Computed values

DFT-PBEsol gives a slab model of the (100) surface of WTaO$_4$ (film thickness ca. 8 Å, Miller indices {001} in the underlying tetragonal lattice, Ru substitution at the outermost Ta positions) a magnetic moment of 0.00 μ_B/atom. DFT (LDA) predicts that Ag4CuAuN2Te8 [P-4] has a ΔE$_f$ of 0.30 eV per atom. DFT-r2SCAN gives Ni$_4$Pt$_3$Ge$_4$ [P3m1] an average DOS within approximately ±0.4 eV of the Fermi level of 0.438 states/eV per atom. PBEsol+D3(BJ) predicts that an As-for-Se substitution in a sheet of Bi$_2$S$_2$Se (1-in-7 replacement) has a total spin moment m$_s$ of the cell of 1 μ_B and a largest local magnetic moment (spin contribution) of 0.155 μ_B. PET-OMat-S (machine-learned potential) gives Al$_3$Cu$_2$Ru [P4/mmm] a lowest Γ-point phonon frequency excluding acoustic modes (imaginary reported as negative) of 113.6 cm⁻¹. DFT-HSE06 predicts that the (100) Zr$_2$HfN surface [Cmc2$_1$] (d$_{slab}$ = 6.4 Å) has an electron work function of 3.10 eV. DFT-HSE06 gives a S-for-Se substitution (site 2 of 2) in ordered Ba$_2$SeI$_{0.5}$Br$_{0.5}$ [P2/m] (1-in-8 replacement) a substitution energy of -0.07 eV. DFT-r2SCAN predicts that a neutral H interstitial in RbNaPtF6 [P312] (27-atom cell) has a maximum change in position of a host atom of 1.181 angstrom. DFT-r2SCAN predicts that the (100) surface of Ca2Pd6Sb [C2/m] (4.7 Å film) has an average distance from each atom to its closest neighbor of 2.655 angstrom, a slab thickness between the outermost nuclei of 2.612 angstrom and a shortest interatomic contact of 2.571 angstrom. r2SCAN+rVV10 predicts that a Sn-for-Ge substitution in CuAl2-type iron digermanide (1-in-16 replacement) has a substitution energy of 0.32 eV. PET-OMat-S (machine-learned potential) gives a Se-for-Te substitution in AuPt$_2$Te$_3$ [P$\bar{3}$m1] (1-in-18 replacement) a substitution energy of 0.03 eV. DFT-r2SCAN predicts that a neutral Nb vacancy defect (10-fold site) in a sheet of Nb$_3$Se$_2$ (45 atoms/cell) has an electron work function of 4.15 eV. DFT (LDA) predicts that a neutral Sn vacancy defect (site 3 of 3) in Sn$_3$Ga$_3$Au$_4$ [P3m1] (40-atom cell, μ$_i$ = μ$_i$(pure element)) (remark: doubtful: it includes the strain energy of another functional's geometry) has a defect formation energy of 1.50 eV. GAM predicts that Al$_2$Ru$_3$Ti [P4/mmm] has an average DOS within approximately ±0.2 eV of the Fermi level of 0.701 states/eV per atom. DFT-HSE06 predicts that the (100) Ag$_2$CaSiSe$_4$ surface [I222] (d$_{slab}$ = 10.6 Å) (remark: doubtful: the cells may differ in a second way, such as a distortion that only some of them made, so their differences needn't come from the stated change) has a theoretical bandgap energy of 1.31 eV. DFT-HSE06 gives the (010) Ga$_5$Co$_6$Hf surface [Cmmm] (d$_{slab}$ = 12.2 Å) (remark: doubtful) a magnetic moment of 0.59 μ_B/atom.